Simulation summary

zirconium silicate in I4<sub>1</sub>/amd, Mo<sub>Zr</sub>, μ<sub>i</sub> = μ<sub>i</sub>(pure element) for every species / r2SCAN with HSE06 band edges (remark: not checked against measurements) / defect formation enthalpy with the Fermi energy at midgap 6.89 eV / defect charge state q (E<sub>F</sub> at midgap) 0.00 e
BN in F-43m, interstitial Au, with the pure elements as reservoirs / rev-vdW-DF2 with HSE06 band edges (remark: a lower state may be missing; not converged with the cell's size; the guest may have taken a host atom's site; not checked against measurements) / defect formation enthalpy with the Fermi energy at midgap 20.43 eV / defect charge state q (E<sub>F</sub> at midgap) 1 e
magnesium aluminate spinel, Er<sub>Al</sub>, μ<sub>i</sub> = μ<sub>i</sub>(pure element) for every species / r2SCAN with HSE06 band edges (remark: the guest's 4f shell is frozen; not checked against measurements) / defect formation enthalpy with the Fermi energy at midgap 0.85 eV / defect charge state q (E<sub>F</sub> at midgap) 0.00 e
B-niobium pentoxide in C2/c, Fe<sub>Nb</sub>, μ<sub>i</sub> = μ<sub>i</sub>(pure element) for every species / rev-vdW-DF2 with HSE06 band edges (remark: not checked against measurements) / defect formation enthalpy with the Fermi energy at midgap 6.85 eV / defect charge state q (E<sub>F</sub> at midgap) -1 e
zinc-blende ZnSe in F-43m, Be<sub>Zn</sub>, μ<sub>i</sub> = μ<sub>i</sub>(pure element) for every species / HSE06 hybrid DFT (remark: not checked against measurements) / defect formation enthalpy with the Fermi energy at midgap 0.01 eV / defect charge state q (E<sub>F</sub> at midgap) 0.00 e / formation energy at the VBM for charge state 0 0.01 eV
InAl3As4 in P-43m, Na on Al's site, an ordered alloy, with the pure elements as reservoirs / HSE06 hybrid DFT (remark: not checked against measurements) / defect formation enthalpy with the Fermi energy at midgap 2.23 eV / defect charge state q (E<sub>F</sub> at midgap) -2 e / formation energy at the VBM for charge state 0 3.03 eV / formation energy at the VBM for charge state -2 4.38 eV
MgSe<sub>4</sub>Zn<sub>3</sub> in P-43m, H<sub>i</sub>, atomically ordered alloy, each species in equilibrium with its pure elemental phase / rev-vdW-DF2 with HSE06 band edges (remark: a lower state may be missing; not checked against measurements) / defect formation enthalpy with the Fermi energy at midgap 1.18 eV / defect charge state q (E<sub>F</sub> at midgap) 1 e
rhombohedral molybdenum disulfide, Ar<sub>i</sub>, μ<sub>i</sub> = μ<sub>i</sub>(pure element) for every species / HSE06 hybrid DFT (remark: a lower state may be missing; not checked against measurements) / defect formation enthalpy with the Fermi energy at midgap 4.41 eV / defect charge state q (E<sub>F</sub> at midgap) 0.00 e / formation energy at the VBM for charge state 0 4.41 eV
B1 lead sulfide, B<sub>Pb</sub>, μ<sub>i</sub> = μ<sub>i</sub>(pure element) for every species / HSE06 hybrid DFT (remark: not checked against measurements) / defect formation enthalpy with the Fermi energy at midgap 1.05 eV / defect charge state q (E<sub>F</sub> at midgap) 1 e / formation energy at the VBM for charge state +1 0.65 eV
AlInP<sub>2</sub> in P-4m2, Pd<sub>i</sub>, μ<sub>i</sub> = μ<sub>i</sub>(pure element) for every species / r2SCAN with HSE06 band edges (remark: a lower state may be missing; not checked against measurements) / defect formation enthalpy with the Fermi energy at midgap 0.72 eV / defect charge state q (E<sub>F</sub> at midgap) 0.00 e
zinc-blende indium antimonide, K<sub>i</sub>, μ<sub>i</sub> = μ<sub>i</sub>(pure element) for every species / HSE06 hybrid DFT (remark: an unsure finite-size correction; a lower state may be missing; not checked against measurements) / defect formation enthalpy with the Fermi energy at midgap 0.25 eV / defect charge state q (E<sub>F</sub> at midgap) 1 e / formation energy at the VBM for charge state +1 0.07 eV
luzonite-type AlAs<sub>4</sub>Ga<sub>3</sub>, C<sub>Al</sub>, atomically ordered alloy, each species in equilibrium with its pure elemental phase / HSE06 hybrid DFT (remark: not checked against measurements) / defect formation enthalpy with the Fermi energy at midgap 5.18 eV / defect charge state q (E<sub>F</sub> at midgap) 1 e / formation energy at the VBM for charge state +1 4.34 eV / formation energy at the VBM for charge state 0 5.65 eV / formation energy at the VBM for charge state -1 6.98 eV
HZO in P2<sub>1</sub>, Ce<sub>Zr</sub>, atomically ordered alloy, each species in equilibrium with its pure elemental phase / HSE06 hybrid DFT (remark: a hybrid suits this metal reservoir poorly; not checked against measurements) / defect formation enthalpy with the Fermi energy at midgap 0.22 eV / defect charge state q (E<sub>F</sub> at midgap) 0.00 e / formation energy at the VBM for charge state 0 0.22 eV / formation energy at the VBM for charge state -1 3.69 eV / formation energy at the VBM for charge state -2 9.31 eV
MgZn7Se8 in F-43m, P on Se's site, an ordered alloy, on the 16e site with 3 Zn + 1 Mg neighbours at a mean 2.47 Å, with the pure elements as reservoirs / r2SCAN with HSE06 band edges (remark: not checked against measurements) / defect formation enthalpy with the Fermi energy at midgap 1.90 eV / defect charge state q (E<sub>F</sub> at midgap) -1 e
arsenic triselenide in C2/m, Au<sub>As</sub>, Wyckoff position 4i, 3-fold coordinated by Se at 2.47 Å on average, Δμ<sub>i</sub> = 0 for all elements (elemental references) / r2SCAN+rVV10 with HSE06 band edges (remark: a lower state may be missing; not checked against measurements) / defect formation enthalpy with the Fermi energy at midgap 0.80 eV / defect charge state q (E<sub>F</sub> at midgap) -2 e
rutile germanium dioxide in P4<sub>2</sub>/mnm, Fe<sub>i</sub>, μ<sub>i</sub> = μ<sub>i</sub>(pure element) for every species / r2SCAN with HSE06 band edges (remark: a lower state may be missing; not checked against measurements) / defect formation enthalpy with the Fermi energy at midgap 2.29 eV / defect charge state q (E<sub>F</sub> at midgap) 2 e
ferroelectric lithium niobate in R3c, K<sub>i</sub>, μ<sub>i</sub> = μ<sub>i</sub>(pure element) for every species / rev-vdW-DF2 with HSE06 band edges (remark: a lower state may be missing; the guest may have taken a host atom's site; not checked against measurements) / defect formation enthalpy with the Fermi energy at midgap -0.40 eV / defect charge state q (E<sub>F</sub> at midgap) 1 e
1T-hafnium disulfide, B<sub>S</sub>, μ<sub>i</sub> = μ<sub>i</sub>(pure element) for every species / HSE06 hybrid DFT (remark: not checked against measurements) / defect formation enthalpy with the Fermi energy at midgap 4.71 eV / defect charge state q (E<sub>F</sub> at midgap) 3 e / formation energy at the VBM for charge state +3 1.91 eV / formation energy at the VBM for charge state +1 4.14 eV / formation energy at the VBM for charge state -2 9.26 eV
Aurivillius-phase strontium bismuth tantalate in Cmc2<sub>1</sub>, Ag<sub>Bi</sub>, μ<sub>i</sub> = μ<sub>i</sub>(pure element) for every species / r2SCAN with HSE06 band edges (remark: not checked against measurements) / defect formation enthalpy with the Fermi energy at midgap 3.56 eV / defect charge state q (E<sub>F</sub> at midgap) -2 e
MgSe<sub>2</sub>Zn in P-4m2, In<sub>Zn</sub>, atomically ordered alloy, each species in equilibrium with its pure elemental phase / r2SCAN+rVV10 with HSE06 band edges (remark: not checked against measurements) / defect formation enthalpy with the Fermi energy at midgap 0.25 eV / defect charge state q (E<sub>F</sub> at midgap) 1 e
PZT 50/50 in R3m, As<sub>O</sub>, 9b site bonded to 1 Zr, 1 Ti and 1 Pb, average bond length 2.19 Å, at the growth limit most favourable to its formation, element-referenced chemical potentials -0.07 eV (As) and -2.35 eV (O) / r2SCAN with HSE06 band edges (remark: not checked against measurements) / defect formation enthalpy with the Fermi energy at midgap 3.53 eV
MgO<sub>2</sub>Zn in Pmc2<sub>1</sub>, B<sub>Mg</sub>, atomically ordered alloy, each species in equilibrium with its pure elemental phase / rev-vdW-DF2 with HSE06 band edges (remark: not checked against measurements) / defect formation enthalpy with the Fermi energy at midgap 0.33 eV / defect charge state q (E<sub>F</sub> at midgap) 1 e
Zn4SeS3 in P-43m, Fe on Zn's site, an ordered alloy, with the pure elements as reservoirs / HSE06 hybrid DFT (remark: a hybrid suits this metal reservoir poorly; not checked against measurements) / defect formation enthalpy with the Fermi energy at midgap 0.33 eV / defect charge state q (E<sub>F</sub> at midgap) 0.00 e / formation energy at the VBM for charge state +1 -0.23 eV / formation energy at the VBM for charge state 0 0.33 eV
Al<sub>3</sub>GaP<sub>4</sub> in P-43m, Mg<sub>i</sub>, atomically ordered alloy, each species in equilibrium with its pure elemental phase / HSE06 hybrid DFT (remark: a lower state may be missing; not checked against measurements) / defect formation enthalpy with the Fermi energy at midgap 1.26 eV / defect charge state q (E<sub>F</sub> at midgap) 2 e / formation energy at the VBM for charge state +2 -1.05 eV / formation energy at the VBM for charge state 0 2.55 eV